DFT results

formula, system, method, remark, result
substitutional Ta on one Al site 2.9 Å below the Al-terminated NiAl(100) surface, -, rev-vdW-DF2, this method missed its lab check on pure metals; the clean slab may be magnetic, "substitution energy (Ta taken from solid Ta, Al returned to solid Al) 1.30 eV"
Ru(0001) with one Ru atom 2.1 Å below the surface replaced by Rh, -, BEEF-vdW on rescaled rev-vdW-DF2 geometries, the same calculation in rev-vdW-DF2 missed its lab check on pure metals, "substitution energy (Rh taken from solid Rh, Ru returned to solid Ru) 0.16 eV; segregation energy (from the like site 4.2 Å deep, negative if this site is favored) 0.19 eV"
Ir in place of one Ni atom 1.6 Å below the Ni/Si-terminated NiSi(010) surface, axes b < a < c, RPBE on rescaled rev-vdW-DF2 geometries, the same calculation in rev-vdW-DF2 missed its lab check on pure metals, "substitution energy (Ir taken from solid Ir, Ni returned to ferromagnetic solid Ni) -0.43 eV; segregation energy (from the like site 5.0 Å deep, negative if this site is favored) -0.02 eV"
Mg in place of one Si atom in the top plane of the Si-terminated hexagonal MoSi2(10-11) surface, -, rev-vdW-DF2, this method missed its lab check on pure metals, "substitution energy (Mg taken from solid Mg, Si returned to solid Si) 0.14 eV; segregation energy (from the like site 4.5 Å deep, negative if this site is favored) -1.12 eV"
Ag substituting for one Ni atom in the outermost layer of the ferromagnetic Ni(100) surface, -, BEEF-vdW on rescaled rev-vdW-DF2 geometries, the same calculation in rev-vdW-DF2 missed its lab check on pure metals, "substitution energy (Ag taken from solid Ag, Ni returned to ferromagnetic solid Ni) -0.15 eV; segregation energy (from the like site 5.2 Å deep, negative if this site is favored) -1.32 eV"
"Pd_Ta in ε-TaN(10-11) (N termination, site depth 0.6 Å)", -, rev-vdW-DF2, this method missed its lab check on pure metals, "substitution energy (Pd taken from solid Pd, Ta returned to solid Ta) 1.65 eV"